Simulation summary

Rb$_2$AgAlBr$_6$ (Fm$\bar{3}$m) (in the Rb$_2$AgAlCl$_6$ lattice) was studied in r2SCAN meta-GGA, where its mean distance to the nearest neighbour equals 2.669 Å and its mean distance from the Br site to its first shell of neighbours equals 2.417 Å.
Within r2SCAN+D3(BJ), 2H-SnS$_2$ (sheared by +1.5% between the [1$\bar{1}$00] and [0001] axes) is found to have a mean distance to the nearest neighbour of 2.568 Å, a shortest distance from S to its first shell of neighbours of 2.568 Å and a longest distance from S to its first shell of neighbours of 2.571 Å.
Ni3SnN (Pm-3m) (+3% biaxial strain in the (111) plane, other dimensions held) was studied in r2SCAN meta-GGA, where its mean distance to the nearest neighbour equals 2.130 Å, its shortest distance from N to its first shell of neighbours equals 1.972 Å and its longest distance from N to its first shell of neighbours equals 1.972 Å.
Within r2SCAN meta-GGA, ilmenite SnTiO$_3$ (remark: doubtful) is found to have a mean distance to the nearest neighbour of 1.977 Å.
Au$_4$Sn$_2$Se$_3$STe$_2$ (P1) (in the Ag$_4$Sn$_2$Se$_3$STe$_2$ lattice) was studied in DFT (PBEsol), where its mean distance to the nearest neighbour equals 2.459 Å and its mean distance from the Au site to its 4 nearest neighbours equals 2.758 Å.
Ba2WO5 (Pnma) (+3% uniaxial strain along [001], other dimensions held) was studied in r2SCAN meta-GGA, where its mean distance to the nearest neighbour equals 2.101 Å, its shortest distance from O to its first shell of neighbours equals 1.837 Å and its longest distance from O to its first shell of neighbours equals 2.087 Å.
Within r2SCAN meta-GGA, Si-III (+1.5% biaxial strain in (110), no Poisson relaxation) is found to have a mean distance to the nearest neighbour of 2.325 Å, a shortest distance from Si to its first shell of neighbours of 2.324 Å and a longest distance from Si to its first shell of neighbours of 2.425 Å.
Within r2SCAN meta-GGA, TiVN (P4/mmm) (in the TiTaN lattice) is found to have a mean distance to the nearest neighbour of 2.117 Å and a mean distance from the V site to its 2 nearest neighbours of 2.202 Å.
NiPt$_3$ (Pm$\bar{3}$m) (in the TaPt$_3$ lattice) was studied in r2SCAN meta-GGA, where its mean distance to the nearest neighbour equals 2.808 Å and its mean distance from the Ni site to its 12 nearest neighbours equals 2.808 Å.
In$_6$AlAs$_7$ (R3m) (in the In$_6$AlP$_7$ lattice) was studied in r2SCAN meta-GGA, where its mean distance to the nearest neighbour equals 2.515 Å and its mean distance from the As site to its 4 nearest neighbours equals 2.532 Å.
Within r2SCAN+D3(BJ), HfPt$_3$S$_8$ (P$\bar{3}$m1) (+3% biaxial strain in (0001), no Poisson relaxation) is found to have a mean distance to the nearest neighbour of 2.452 Å, a shortest distance from Pt to its first shell of neighbours of 2.417 Å and a longest distance from Pt to its first shell of neighbours of 2.422 Å.
CdZnSc$_4$O$_8$ (F$\bar{4}$3m) (in the CdZnIn$_4$O$_8$ lattice) was studied in r2SCAN meta-GGA, where its mean distance to the nearest neighbour equals 2.131 Å and its mean distance from the Sc site to its 6 nearest neighbours equals 2.154 Å.
B$_5$Bi$_2$As$_2$Sb (R3m) (+2% biaxial strain in (0001), no Poisson relaxation) was studied in r2SCAN meta-GGA, where its mean distance to the nearest neighbour equals 2.191 Å, its shortest distance from Sb to its first shell of neighbours equals 2.258 Å and its longest distance from Sb to its first shell of neighbours equals 2.284 Å.
Within r2SCAN meta-GGA, Sr$_2$SeS$_2$ (C2/m) (in the Ba$_2$SeS$_2$ lattice) is found to have a mean distance to the nearest neighbour of 2.849 Å and a mean distance from the Sr site to its 9 nearest neighbours of 3.381 Å.
TaV3CN (Imm2) (on the lattice of TaMo3CN) was studied in r2SCAN meta-GGA, where its mean distance to the nearest neighbour equals 1.940 Å and its mean distance from the V site to its 3 nearest neighbours equals 2.081 Å.
K$_2$VBr$_3$F (Immm) (in the K$_2$VCl$_3$F lattice) was studied in HSE06 hybrid DFT, where its mean distance to the nearest neighbour equals 2.583 Å and its mean distance from the Br site to its first shell of neighbours equals 2.566 Å.
Sn$_3$Ge$_2$C (I$\bar{4}$m2) (+2% strain along [001], no Poisson relaxation) was studied in r2SCAN meta-GGA, where its mean distance to the nearest neighbour equals 2.478 Å, its shortest distance from Sn to its first shell of neighbours equals 2.349 Å and its longest distance from Sn to its first shell of neighbours equals 2.615 Å.
YInO$_3$ (P6$_3$/mmc) (in the LaInO$_3$ lattice) was studied in HSE06 hybrid DFT, where its mean distance to the nearest neighbour equals 2.198 Å and its mean distance from the Y site to its 6 nearest neighbours equals 2.406 Å.
CsK3AuCl3 (Pm-3m) (+3% biaxial strain in the (111) plane, other dimensions held) was studied in r2SCAN meta-GGA, where its mean distance to the nearest neighbour equals 3.381 Å, its shortest distance from Cl to its first shell of neighbours equals 3.381 Å and its longest distance from Cl to its first shell of neighbours equals 3.381 Å.
Within r2SCAN meta-GGA, InAl$_3$P$_4$ (R3m) (in the InAl$_3$As$_4$ lattice) is found to have a mean distance to the nearest neighbour of 2.467 Å and a mean distance from the P site to its 4 nearest neighbours of 2.506 Å.
Within DFT (PBEsol), Sc2GaN3 (Pmmn) (on the lattice of Sc2AlN3) is found to have a mean distance to the nearest neighbour of 2.138 Å and a mean distance from the Ga site to its 6 nearest neighbours of 2.135 Å.
Within r2SCAN meta-GGA, BeHgS$_2$ (P$\bar{4}$m2) (-2.25% strain along [001], no Poisson relaxation) is found to have a mean distance to the nearest neighbour of 2.237 Å, a shortest distance from Hg to its first shell of neighbours of 2.521 Å and a longest distance from Hg to its first shell of neighbours of 2.521 Å.
Within r2SCAN meta-GGA, In$_2$Sc$_2$AlN$_5$ (R3m) (in the Y$_2$Sc$_2$AlN$_5$ lattice) is found to have a mean distance to the nearest neighbour of 2.271 Å and a mean distance from the In site to its 6 nearest neighbours of 2.347 Å.
Within r2SCAN meta-GGA, CuScS2 (I-42d) (+1.12% shear strain between [001] and [110]) is found to have a mean distance to the nearest neighbour of 2.353 Å, a shortest distance from Cu to its first shell of neighbours of 2.320 Å and a longest distance from Cu to its first shell of neighbours of 2.325 Å.
Within DFT (PBEsol), PrSeF (P4/nmm) (on the lattice of PrSF) is found to have a mean distance to the nearest neighbour of 2.609 Å and a mean distance from the Se site to its 13 nearest neighbours of 3.122 Å.
Within r2SCAN+rVV10, GeSe (Cmcm) (on the lattice of GeTe) is found to have a mean distance to the nearest neighbour of 2.451 Å and a mean distance from the Se site to its 2 nearest neighbours of 2.451 Å.
Within r2SCAN meta-GGA, Zr$_2$CdC (P6$_3$/mmc) (in the Zr$_2$InC lattice) is found to have a mean distance to the nearest neighbour of 2.523 Å and a mean distance from the Cd site to its 12 nearest neighbours of 3.271 Å.
Within r2SCAN meta-GGA, Ti$_4$Pt$_4$Sn$_3$Si (Pmm2) (in the Ti$_4$Pt$_4$Ge$_3$Si lattice) is found to have a mean distance to the nearest neighbour of 2.512 Å and a mean distance from the Sn site to its 4 nearest neighbours of 2.602 Å.
Mg$_2$HfZrAu$_4$ (P4/mmm) (in the Mg$_2$HfZrRh$_4$ lattice) was studied in r2SCAN meta-GGA, where its mean distance to the nearest neighbour equals 2.743 Å and its mean distance from the Au site to its 8 nearest neighbours equals 2.749 Å.
Within r2SCAN meta-GGA, TiTaNi$_2$Al$_4$ (Pmm2) (-3% strain along [001], no Poisson relaxation) is found to have a mean distance to the nearest neighbour of 2.515 Å, a shortest distance from Ni to its first shell of neighbours of 2.396 Å and a longest distance from Ni to its first shell of neighbours of 2.888 Å.
Within r2SCAN meta-GGA, CdSn3S4 (P4/mmm) (on the lattice of CdSn3Se4) is found to have a mean distance to the nearest neighbour of 2.785 Å and a mean distance from the S site to its 6 nearest neighbours of 2.972 Å.
Within HSE06 hybrid DFT, HgCN$_2$ (R$\bar{3}$m) (in the CdCN$_2$ lattice) is found to have a mean distance to the nearest neighbour of 1.514 Å and a mean distance from the Hg site to its 6 nearest neighbours of 2.388 Å.